First-principles data

Within r2SCAN meta-GGA, a (100)-cut slab of PtZn₃ intermetallic (thickness of about 8 Å, with substitution of the outermost Pt by Ni) (remark: doubtful) is found to have a work function φ of 4.43 eV.